Simulation summary

formula  symmetry  case  functional  remark  result
orthorhombic MgGeN₂  Pna2₁, #33  (100) surface, 5.5 Å thick film  PBEsol  -  VBM depth below vacuum 5.0 eV
tetragonal Li₄BaN₂  I4₁/amd, #141  -  PBEsol  -  calculated band gap Eg 0.7 eV
beta-Y₂Si₂O₇  C2/m, #12  -  PBEsol  -  calculated band gap Eg 4.8 eV
beta-Ge3N4  P63/m  (0001) surface, 6.2 Å film  PBEsol  -  EA 5.1 eV
trigonal Ga₂AlBAs₄  P3m1, #156  (112̄0) surface, 9.6 Å thick film  PBEsol  -  calculated minimum direct band gap 0.961 eV
orthorhombic WMoTe₄  Pmma, #51  -  rVV10  -  a 14.23 angstrom; cell parameter along the b axis 3.599 angstrom; c 6.234 angstrom; density 8.218 g/cm³; mean nearest-neighbour distance 2.766 angstrom; average layer-to-layer distance 7.116 angstrom
hexagonal TaCuS₂  P6₃mc, #186  tantalum-site vanadium, 1 in every 8 substituted  MACE-MPA-0 (machine-learned potential)  -  ΔE_sub 0.7 eV
tetragonal BaSrCuWO₆  I4̄, #82  -  PBE  -  mean atomic volume 13 Å^3/atom
WPtPd  Imm2  (100) surface, 6.9 Å film  PBEsol  -  electronic DOS in a window of about ±0.2 eV centered on the Fermi energy 0.780 states/eV per atom
trigonal Mo₂SSeTe₂  P3m1, #156  neutral antisite sulfur on the selenium sublattice (site 1 of 2), calculated in a cell of 36 atoms  rev-vdW-DF2  -  calculated HOMO-LUMO gap 0.061 eV
MoPt2-type VPt₂  Immm, #71  (001) surface, 12.6 Å thick film  r2SCAN  doubtful: it includes the strain energy of another functional's geometry  surface energy γ 2.5 J m⁻²
BaPI  Cc  (010) surface, 12.7 Å film  PBE0@PBE  doubtful: the cells may differ in a second way, such as a distortion that only some of them made, so their differences needn't come from the stated change  VBM depth below vacuum 4.7 eV